Calculated properties

Q: What does PBEsol give for Mg4ZnCdO6 (C2/m)?
A: The VRH shear modulus G is 90.22 GPa, the isotropic Young's modulus in the Voigt–Reuss–Hill (VRH) scheme is 227.3 GPa, the maximum phonon frequency at Γ (simulation cell) is 552.9 cm⁻¹, the E<sub>mix</sub> (ref. Mg<sub>2</sub>CdO<sub>3</sub> and Mg<sub>2</sub>ZnO<sub>3</sub>, both Immm) is 7.013 meV/atom, the ν (Hill average) is 0.260 and the longitudinal wave velocity of the polycrystalline aggregate is 7.386 km/s.

Q: What does PET-OMat-S (machine-learned potential) give for tetragonal Ti<sub>2</sub>Pt (I4/mmm)?
A: The VRH shear modulus G is 59.73 GPa, the isotropic Young's modulus in the Voigt–Reuss–Hill (VRH) scheme is 158.4 GPa, the elastic stiffness c11 is 210.5 GPa, the elastic stiffness c12 is 153.7 GPa, the elastic stiffness c13 is 110.0 GPa and the elastic stiffness c33 is 204.0 GPa.

Q: What does PET-OMat-S+D3(BJ) (machine-learned potential) give for rhombohedral ZnIn<sub>2</sub>GeO<sub>6</sub> (R-3)?
A: The VRH shear modulus G is 62.21 GPa, the isotropic Young's modulus in the Voigt–Reuss–Hill (VRH) scheme is 162.2 GPa, the elastic stiffness c11 is 272.7 GPa, the elastic stiffness c12 is 135.2 GPa, the elastic stiffness c13 is 62.47 GPa and the elastic stiffness c33 is 206.6 GPa.

Task: estimate the PET-OMat-S (machine-learned potential) result for tetragonal MgYSn<sub>2</sub> (P4/mmm).
Answer: VRH shear modulus G 23.65 GPa, isotropic Young's modulus in the Voigt–Reuss–Hill (VRH) scheme 62.23 GPa, elastic stiffness c11 78.58 GPa, elastic stiffness c12 48.09 GPa, elastic stiffness c13 35.85 GPa and elastic stiffness c33 111.5 GPa

Task: estimate the PBEsol result for trigonal NaGeSb (P3m1).
Answer: VRH shear modulus G 17.83 GPa, isotropic Young's modulus in the Voigt–Reuss–Hill (VRH) scheme 44.61 GPa, elastic stiffness c11 74.44 GPa, elastic stiffness c12 19.01 GPa, elastic stiffness c13 15.05 GPa and elastic stiffness c33 37.23 GPa

Q: What does MACE-MPA-0 (machine-learned potential) give for orthorhombic Sc<sub>3</sub>As<sub>2</sub>Se (Immm)?
A: The VRH shear modulus G is 57.37 GPa, the isotropic Young's modulus in the Voigt–Reuss–Hill (VRH) scheme is 138.2 GPa, the ν (Hill average) is 0.205, the longitudinal wave velocity of the polycrystalline aggregate is 5.617 km/s, the speed of sound (shear waves, polycrystal) is 3.423 km/s and the elastic Debye temperature θ<sub>D</sub> is 410.9 K.

Q: What does MACE-MPA-0 (machine-learned potential) give for tetragonal Li<sub>5</sub>AgSb<sub>2</sub>O<sub>8</sub> (P-4)?
A: The VRH shear modulus G is 17.16 GPa, the isotropic Young's modulus in the Voigt–Reuss–Hill (VRH) scheme is 46.52 GPa, the maximum phonon frequency at Γ (simulation cell) is 711.2 cm⁻¹, the ν (Hill average) is 0.356, the longitudinal wave velocity of the polycrystalline aggregate is 4.229 km/s and the speed of sound (shear waves, polycrystal) is 2.001 km/s.

Q: What does SevenNet-0 (machine-learned potential) give for monoclinic ordered Mg<sub>0.5</sub>Cd<sub>0.5</sub>HOF (Pm)?
A: The VRH shear modulus G is 30.74 GPa, the isotropic Young's modulus in the Voigt–Reuss–Hill (VRH) scheme is 81.07 GPa, the ν (Hill average) is 0.319, the longitudinal wave velocity of the polycrystalline aggregate is 5.314 km/s, the speed of sound (shear waves, polycrystal) is 2.742 km/s and the elastic Debye temperature θ<sub>D</sub> is 416.1 K.

Task: estimate the LDA result for rhombohedral GeBi<sub>2</sub>SeTe<sub>3</sub> (R3m).
Answer: VRH shear modulus G 27.77 GPa, isotropic Young's modulus in the Voigt–Reuss–Hill (VRH) scheme 68.74 GPa, elastic stiffness c11 88.25 GPa, elastic stiffness c12 23.04 GPa, elastic stiffness c13 29.67 GPa and elastic stiffness c33 57.49 GPa

Task: estimate the PET-MAD-S 1.6 (machine-learned potential) result for orthorhombic ordered Zn<sub>0.2</sub>Hg<sub>0.8</sub>S<sub>0.2</sub>Te<sub>0.8</sub> (Imm2).
Answer: VRH shear modulus G 14.49 GPa, isotropic Young's modulus in the Voigt–Reuss–Hill (VRH) scheme 39.14 GPa, ν (Hill average) 0.351, longitudinal wave velocity of the polycrystalline aggregate 2.932 km/s, speed of sound (shear waves, polycrystal) 1.405 km/s and elastic Debye temperature θ<sub>D</sub> 148.3 K

Task: estimate the PET-OMAD-S (machine-learned potential) result for Ag2AuIn (P4/mmm).
Answer: VRH shear modulus G 22.94 GPa, isotropic Young's modulus in the Voigt–Reuss–Hill (VRH) scheme 63.94 GPa, elastic stiffness c11 124.2 GPa, elastic stiffness c12 98.56 GPa, elastic stiffness c13 84.32 GPa and elastic stiffness c33 122.3 GPa

Task: estimate the MACE-MPA-0 (machine-learned potential) result for orthorhombic SrPbSn<sub>2</sub>O<sub>6</sub> (Imm2).
Answer: VRH shear modulus G 64.35 GPa, isotropic Young's modulus in the Voigt–Reuss–Hill (VRH) scheme 166.1 GPa, ν (Hill average) 0.291, longitudinal wave velocity of the polycrystalline aggregate 5.392 km/s, speed of sound (shear waves, polycrystal) 2.928 km/s and elastic Debye temperature θ<sub>D</sub> 404.5 K

Q: What does PET-OMAD-S (machine-learned potential) give for monoclinic Tl<sub>2</sub>ZrCl<sub>4</sub>IBr (Cm)?
A: The VRH shear modulus G is 4.00 GPa, the isotropic Young's modulus in the Voigt–Reuss–Hill (VRH) scheme is 10.76 GPa, the maximum phonon frequency at Γ (simulation cell) is 304.4 cm⁻¹, the E<sub>mix</sub> (ref. Tl<sub>2</sub>ZrCl<sub>4</sub>Br<sub>2</sub> and Tl<sub>2</sub>ZrCl<sub>4</sub>I<sub>2</sub>, both C2/m) is 1.385 meV/atom, the ν (Hill average) is 0.344 and the longitudinal wave velocity of the polycrystalline aggregate is 1.810 km/s.

Q: What does MACE-MPA-0 (machine-learned potential) give for YZnAsO (R-3m)?
A: The VRH shear modulus G is 43.50 GPa, the isotropic Young's modulus in the Voigt–Reuss–Hill (VRH) scheme is 112.1 GPa, the elastic stiffness c11 is 145.0 GPa, the elastic stiffness c12 is 64.33 GPa, the elastic stiffness c13 is 52.57 GPa and the elastic stiffness c33 is 165.6 GPa.

As measured, BaO (Fm-3m) has a shear modulus of 36 GPa (298 K), a C11 of 125.7 GPa (single crystal, 293 K, ultrasonic), a C12 of 49 GPa, a C44 of 33.68 GPa (rock salt, 298 K) and a Poisson's ratio of 0.256 (rock salt, single crystal, 298 K, Hill average from single-crystal constants, ultrasonic pulse).
Q: What does PET-OMAD-S (machine-learned potential) give for NaCl-type BaO?
A: The VRH shear modulus G is 38.11 GPa, the isotropic Young's modulus in the Voigt–Reuss–Hill (VRH) scheme is 97.32 GPa, the elastic stiffness c11 is 132.6 GPa, the elastic stiffness c12 is 42.68 GPa, the elastic stiffness c44 is 34.13 GPa and the ν (Hill average) is 0.277.

Task: estimate the PET-OMat-S (machine-learned potential) result for HfZr4Zn3 (P4/mmm).
Answer: VRH shear modulus G 40.10 GPa, isotropic Young's modulus in the Voigt–Reuss–Hill (VRH) scheme 106.3 GPa, elastic stiffness c11 140.0 GPa, elastic stiffness c12 73.77 GPa, elastic stiffness c13 92.44 GPa and elastic stiffness c33 119.5 GPa